[r2SCAN] V4SiSb2 (space group I4/mcm): modulus of rigidity = 78 GPa, Young's modulus of elasticity = 181 GPa
[r2SCAN+DMFT at 600 K, paramagnetic] monoclinic Sr4Nb5O15 (space group C2/m): mass enhancement m*/m from DFT+DMFT = 1.17, γ per formula unit (DMFT) = 15.4 mJ/(mol K²), largest equal-time local moment along one axis in DMFT = 1.42 Bohr magnetons, largest long-lived local moment along one axis in paramagnetic DMFT = 0.10 Bohr magnetons, E_g (DMFT, paramagnetic) = 0.0 eV
[r2SCAN] (010)-oriented monoclinic ZrSnO4 surface (space group P2/c): surface formation energy = 1.44 J/m²
[HSE06] orthorhombic BaZrTe3 (space group Pnma): calculated smallest direct band-gap energy E_g,dir = 0.29 eV
[HSE06] tetragonal Sc2SiSe (space group I41/amd): calculated E_g = 0.00 eV
[HSE06] Ba5Bi2Te2S6 (space group P-3m1): calculated smallest direct band-gap energy E_g,dir = 1.11 eV
[HSE06, without spin-orbit coupling] Er2S3 (space group Pnma) (remark: 4f levels left out): calculated band-gap energy (E_g) in the PV cell = 1.38 eV [lab value: Er2S3 (monoclinic, P21/m): band gap = 2.58 eV (single crystal)]
[QSGW] monoclinic BaW2O6 (space group C2/m): minimum vertical gap E_g,dir in qsGW = 3.80 eV
[r2SCAN+U] rhombohedral LiFeGeO4 (space group R3): modulus of rigidity = 30 GPa, Young's modulus of elasticity = 80 GPa
[PBEsol+DMFT at 600 K with no U on the anions and a fixed double counting] orthorhombic Mn2ZnN (space group Cmcm), double counting: fixed, bands: pbesol, kelvin: 600: proportion of states on the magnetic ions at the poorer edge of the DMFT band gap, defined as 0 if the gap is absent or set by a broad band = 0.00 %
[DD-r2SCANH with spin-orbit coupling] tetragonal YSc(PO4)2 (space group I-4m2): calculated E_g = 7.98 eV
[PBEsol] FeSi-type RuGe: volumetric mass density = 10.24 g/cm^3, formation energy ΔE_cp relative to the most competing phases = 11 meV per atom
[the RPA on the bulk modulus (on r2SCAN's orbitals)] tetragonal Ag3PS4 (space group I-42m): bulk modulus K calculated within the RPA = 59.7 GPa
[r2SCAN] ε1-Cu3Ge: modulus of rigidity = 52 GPa, Young's modulus of elasticity = 139 GPa
[r2SCAN] Sc2CoGe2 (space group C2/m), (001) surface: surface formation energy = 1.38 J/m²
[r2SCAN+U] β′-Gd2Mo3O12: E_f = -2.59 eV per atom
[HSE06+D3] CsC2NS2O4F6 (space group C2/c): calculated smallest direct band-gap energy E_g,dir = 8.02 eV, volumetric mass density = 2.59 g/cm^3, formation energy ΔE_cp relative to the most competing phases = 226 meV per atom
[PBEsol+DMFT at 600 K with J = 0.31 eV] tetragonal Ba3Ru2O7 (space group I4/mmm), j: 0.31, double counting: following, bands: pbesol, kelvin: 600: proportion of states on the magnetic ions at the poorer edge of the DMFT band gap, defined as 0 if the gap is absent or set by a broad band = 0.00 %
[r2SCAN] (10-10)-oriented hexagonal Mn2Al5 surface (space group P63/mmc): surface formation energy = 1.60 J/m²
[PBEsol] orthorhombic VNiAs (space group Pnma): compression modulus = 199 GPa
[r2SCAN+rVV10] (110)-oriented monoclinic HgBiSb surface (space group C2/m): electron work function = 4.18 eV
[r2SCAN+rVV10] rhombohedral ScSbTe3 (space group R3m): compression modulus = 33 GPa
[the RPA on formation and cohesion (on r2SCAN's orbitals)] YNi4As2 (space group P42/mnm): RPA cohesive energy = 4.50 eV per atom
[r2SCAN] trigonal MnCoGa (space group P3m1) (remark: the magnetic order is undecided): total magnetic moment per atom = 0.35 μ_B/atom